Simulation summary

orthorhombic perovskite ScYO₃ was studied in r²SCAN, of the electrons alone, at long wavelengths, where its refractive index equals 2.085 and its birefringence equals 0.053.
Within r2SCAN meta-GGA, Ga₄LiNa₃Si₈O₂₄ (space group P2, #3) is found to have an energy of formation of -2.69 eV per atom.
Within r2SCAN meta-GGA, ZrSc₈N₆ (space group R3̄, #148) is found to have a plasma energy in r2SCAN of 3.22 eV, a resistivity at 300 K of a square wire 8 nm wide in r2SCAN of 31.7 μΩ cm, a phonon-limited resistivity at 77 K by Ziman's formula in r2SCAN of 1.19 μΩ cm, a Drude lifetime of the electrons at 300 K in r2SCAN of 19.5 fs, a rise of the phonon-limited resistivity with temperature at 300 K in r2SCAN of 0.473 % per K and a ratio of the highest to the lowest resistivity by direction of 5.85.
TaAgCs₂Te₄ (space group Fddd, #70) was studied in r²SCAN+rVV10, where its energy of formation equals -0.80 eV per atom.
AgMgCe (space group P6̄2m, #189) was studied in r2SCAN meta-GGA (remark: the magnetic order is undecided), where its largest atomic moment equals 1.13 μB, its magnetisation equals 0.22 T, its size of the spin polarisation at Fermi level equals 21 % and its lead of parallel spins over the best other order equals 8 meV per magnetic atom.
Ca2PF (space group Pmmn) was studied in r2SCAN meta-GGA, where its bulk modulus equals 60 GPa.
Within r2SCAN meta-GGA, Mg₂BaGe₂ (space group I4/mmm, #139) is found to have an energy of formation of -0.56 eV per atom.
CsSn₂As₃O₁₂ (space group R3̄, #148) (temperature: 900, bands: hse06, carriers: holes, doping: 19) was studied in r²SCAN's bands fitted to HSE06's (with spin-orbit coupling), where its band gap of the bands used, in HSE06 with spin-orbit coupling equals 4.44 eV.
In₈SbAs₇ (space group F4̄3m, #216) (temperature: 300, grain: 2) was studied in Boltzmann equation in r²SCAN, where its mean width of the phonons, as a share of their frequency, at 300 K by the Boltzmann equation in r2SCAN equals 1.10 %.
Within AMSET without the carriers' screening of phonons (r²SCAN's bands fitted to HSE06's, with spin-orbit coupling), Pd₃Ta₂Se₈ (space group Pbam, #55) is found to have a share of polar phonons in the pure crystal's scattering of holes at 300 K of 84 %, a ratio of the best axis's peak power factor with holes at 300 K by AMSET to the worst axis's at that doping of 29.0, a peak power factor with holes at 300 K by AMSET along the best axis of 23.2 μW/(cm K²), a conductivity with 10¹⁹ holes per cm³ at 300 K by AMSET of 24 S/cm and a mobility with 10¹⁹ holes per cm³ at 300 K by AMSET of 15 cm²/(V s).
ZnCa₂Se₃ (space group Cc, #9) was studied in r²SCAN+rVV10, where its lattice thermal conductivity along a at 300 K by the Boltzmann equation in r2SCAN equals 2.11 W/(m K), its lattice thermal conductivity along b at 300 K by the Boltzmann equation in r2SCAN equals 1.75 W/(m K), its lattice thermal conductivity along c at 300 K by the Boltzmann equation in r2SCAN equals 1.60 W/(m K), its free path beyond which half of the heat is carried at 300 K by the Boltzmann equation in r2SCAN equals 34.3 nm, its mean lattice thermal conductivity with one isotope of each element at 300 K by the Boltzmann equation in r2SCAN equals 1.82 W/(m K) and its share of the heat-carrying phonons' scattering that is by four-phonon collisions at 300 K by the Boltzmann equation in r2SCAN equals 8.2 %.
Within r²SCAN+DMFT at 600 K with no U on the anions, InNi₂SbO₆ (space group R3, #146) is found to have a photon energy at which an insulator's absorption reaches 5 per μm by DMFT of 2.9 eV, a solar absorptance of an insulator's 200 nm film by DMFT of 21 %, an absorption coefficient at 633 nm by DMFT of 0.9 per μm and a reflectance at 633 nm by DMFT of 15 %.
Within r2SCAN meta-GGA, In11Se16 (space group P-4m2) is found to have a volume of 27.6 Å³ per atom.
GaNiLu (space group Pnma, #62) was studied in r²SCAN+rVV10, where its energy of formation equals -0.69 eV per atom.
BaSb₂O₆ (space group P3̄1m, #162) was studied in r²SCAN+rVV10, where its energy of formation equals -2.13 eV per atom.
PdMg₄Y (space group Pmma, #51) was studied in r2SCAN meta-GGA, where its density equals 3.61 g/cm³, its energy above competing phases equals 19 meV/atom, its cohesive energy equals 2.86 eV/atom and its states at Fermi level equals 0.52 per eV per atom.
TaGe₂(112̄0) (space group P6₂22, #180) was studied in DFT (PBEsol), where its surface energy equals 1.73 J/m².
SnAgY (space group P6₃mc, #186) was studied in r2SCAN meta-GGA, where its phonon-limited resistivity at 300 K along the best direction in r2SCAN equals 25.12 μΩ cm.
Within HSE06 hybrid DFT, ZnBa₂Sb₂ (space group Ibam, #72) is found to have a theoretical band gap of 0.80 eV.
Within G0W0@r²SCAN, AlIn₇As₈ (space group F4̄3m, #216) is found to have a complexity factor of the holes by G0W0 of 2.0, a hole mass by G0W0, in the lightest direction of 0.48 mₑ, a hole mass by G0W0, in the heaviest direction of 0.48 mₑ, an assured complexity factor of the holes by G0W0 of 2.0 and an assured density-of-states mass of the holes by G0W0 of 0.76 mₑ.
Within r2SCAN meta-GGA, Ga₃Zn₂Nd₂ (space group Cmcm, #63) is found to have a volume of 20.7 Å³ per atom.
BiCu₄P₁₀ (space group R3m, #160) was studied in r2SCAN meta-GGA, where its volume equals 18.4 Å³ per atom.
TiVMoSe4 (space group Cm) was studied in r2SCAN meta-GGA, where its volume equals 19.1 Å³ per atom.
Within HSEsol, BaAg4Te3 (space group Cmcm) is found to have a theoretical least direct gap of 0.82 eV, a density of 7.23 g/cm³ and an energy above competing phases of 14 meV/atom.
Within r2SCAN meta-GGA, ZrGeSi (space group C2/c, #15) is found to have a phonon-limited resistivity at 300 K along the best direction in r2SCAN of 13.65 μΩ cm, a ratio of the highest to the lowest resistivity by direction in r2SCAN of 1.23, a phonon-limited resistivity at 77 K by Ziman's formula in r2SCAN of 1.90 μΩ cm, a rise of the phonon-limited resistivity with temperature at 300 K in r2SCAN of 0.377 % per K, a Drude lifetime of the electrons at 300 K in r2SCAN of 10.4 fs and a plasma energy in r2SCAN of 5.52 eV.
Ir₂Hf (space group I4₁/amd, #141) was studied in r²SCAN+rVV10, where its net moment equals 0.00 μB per atom.
Within r2SCAN meta-GGA, Au₇Ir (space group Fm3̄m, #225) is found to have an energy of formation of 0.18 eV per atom.
NdNaBr₄(010) (space group P2/c, #13) was studied in r²SCAN+rVV10 (remark: 4f levels left out), where its ionization potential equals 7.19 eV.
Within r²SCANh, Ga₂SrB₂O₇ (space group Cmcm, #63) is found to have an energy of formation of -2.59 eV per atom.
Within r2SCAN meta-GGA, GaSiO3 (space group P-31m) is found to have a strongest infrared line of 624 cm⁻¹, a strength of the strongest infrared line of 2704 km/mol per formula unit, a strength per volume of all the infrared lines of 74.07 km/mol per Å³, a share of the strongest infrared line in the strength of all of 64 % and a highest vibration at Γ, without the longitudinal shift of 828 cm⁻¹.
Within r²SCANh, CuGaTeSe (space group Cc) is found to have an electronic permittivity of 9.10, a lowest optical vibration at Γ of 64 cm⁻¹ and a highest vibration at Γ, with the longitudinal shift of 254 cm⁻¹.
The (001) surface of WAl (space group P4/nmm) was studied in r2SCAN meta-GGA, where its surface energy equals 1.31 J/m².